Simulation summary

formula & space group & case & method & remark & result \\
\hline
α-AlF3 & R-3c & interstitial Ag & DD-RSH-CAM & a lower state may be missing; the carriers may be the host's own; a charge may not be stable; this method missed its lab check on levels & emission width at 300 K (electron capture at charge +2) 0.89 eV \\
(001) face of bare monoclinic ZrO$_2$ & - & ordered monolayer of the alcohol C10H5F17O (R-OH → RO* + H*, R = 1H,1H,2H,2H-perfluorodecyl, H* on a surface anion), molecular coverage 1.86 nm⁻², 1 per periodic cell & BEEF-vdW on rev-vdW-DF2 geometries & not checked against measurements; the surface may rebuild to a lower form; the reference surface relaxed to a lower form & reaction energy per molecule (from the uncoated surface and the gas, negative if favourable) -2.64 eV \\
ordered Hf$_{0.5}$Zr$_{0.5}$O$_2$ & P$\bar{1}$, #2 & Ag-for-Hf substitution, atomically ordered alloy & hybrid DFT (HSE06) & - & distance from the Ag atom to its nearest neighbour, O (charge +1) 1.95 Å; displacement of the Ag atom from the lattice site (charge +1) 0.64 Å; distance from the Ag atom to its nearest neighbour, O (charge -1) 1.94 Å; displacement of the Ag atom from the lattice site (charge -1) 0.72 Å; distance from the Ag atom to its nearest neighbour, O (charge -2) 2.06 Å; displacement of the Ag atom from the lattice site (charge -2) 0.51 Å \\
interstitial O near the interface of non-crystalline Al$_2$O$_3$ on β-Ga$_2$O$_3$($\bar{2}$01) & - & 0.7 Å into the β-Ga2O3 from interface 1, bonded to 3 Ga at charge +1, bonded to 3 Ga at charge -2 & hybrid DFT (HSE06) & one site in one model; the defect moves or rebonds away from this site; not converged with the cell's size; its depth differs with its charge; this method missed its lab check & effective correlation energy U (charge -1) -1.13 eV \\
HF-induced splitting of AlCl2(H2O)-OAl(OH)2(H2O) (Al2O3 model cluster) at its Al–O bond with H3O⁺ as co-reactant under aqueous conditions & - & microsolvated by 3 additional H2O, c(preassociated etchant) = 1 mol/L, entering ligand first adds to the metal center & ωB97M-V/C-PCM//B3LYP-D4 & this method missed its lab check; the change with temperature is unreliable; the metal has fewer neighbors than in many solids, so may react far more easily than its film; the metal may hold too few waters; ωB97M-V's barriers on metals are below measured ones; forms with a further bridge, which can be much lower, were left out & log10 of the Eyring rate per bond in s⁻¹ (80 °C, 1 mol/L of preassociated etchant) 5.5 \\
In-on-P substitution close to the interface of a pseudomorphic In$_{0.5}$Ga$_{0.5}$As layer on InP(001) & - & 8.1-Å depth into InP relative to interface 1, bonded to 4 In atoms & TASK & one site in one model; the same calculation in HSE06 missed its lab check & effective correlation energy U (charge 0) 0.35 eV; effective correlation energy U (charge -1) 0.44 eV \\
Pt(MeCp)Me3 adsorbed on hydroxylated monoclinic HfO2(001), with 7.6 bridging OH per nm² & - & coverage 0.95 per nm², intact & r2SCAN+rVV10 & - & deformation energy of the surface 0.08 eV; deformation energy of the adsorbate 0.04 eV; interaction energy of the deformed adsorbate and surface -0.97 eV; nonlocal dispersion term of the adsorption energy -0.58 eV \\
Mo(acac)3* → Mo(CH$_3$C(O)CC(CH$_3$)O)(acac)2* + H* on Zn-modified Mo(110) (Zn coverage 14.3 nm⁻²) & - & 1.75 nm² cell, acac: acetylacetonate & optB88-vdW//rev-vdW-DF2 & the same calculation in rev-vdW-DF2 missed its lab check on clean surfaces' barriers; the clean surface was searched harder than the layer; it binds differently on the clean surface & energy of the transition state less that on the clean surface, both relative to the gas 6.70 eV \\
GaAs & - & Fe at an interstitial site, charge +2, spin 2, about C3v symmetry, nucleus: Fe with 4 As at 2.48 to 2.61 Å and 6 Ga at 2.86 to 3.00 Å, part of the defect and with the most spin & r2SCAN on HSE06 geometries & transition-metal guests' couplings missed their lab check; the orbital term is left out, and may be large & isotropic ⁵⁷Fe hyperfine coupling a -7.12 MHz; axial ⁵⁷Fe hyperfine coupling b (A∥ = a + 2b) -3.02 MHz \\
OH-terminated MgO(111) (initial bridging hydroxyl density 13.1 nm⁻²) with 3.3 OH/nm² exchanged for Br & - & 0.92 nm² surface cell & rev-vdW-DF2//r2SCAN+rVV10 & - & shift of the vacuum level from the unmodified surface (against the potential deep in the slab) 2.82 eV \\
HfO$_2$ in the antipolar Pbca structure, dual-substituted on the cation sublattice with 6.25% Mg and 6.25% W & - & σ = 0, single SQS configuration, Hf$_{28}$Mg$_2$W$_2$O$_{64}$ & r2SCAN+rVV10 & not checked against measurements & energy relative to the polar Pca21 phase -13.2 meV per formula unit \\
MFM capacitor at V = 0 (film: Pca21 Hf$_{0.5}$Zr$_{0.5}$O$_2$ (111), both electrodes: Ru (0001)) & - & 6 cation planes thick, ordered alloy, hcp Ru strained to fit the film, abrupt single-domain model, polarization counted from cubic fluorite, with V in place of all the outermost cations and 1/2 O added for each outermost cation at its top interface, polarized away from the top interface & r2SCAN+rVV10 & not checked against measurements & out-of-plane zero-field polarization of the structure in the film's middle (counted from cubic fluorite) 30.6 μC/cm²; out-of-plane strain in the film's middle (relative to the bulk at the same in-plane lattice) 0.1 %; mean out-of-plane polar cation-anion offset in the bulk 0.17 Å \\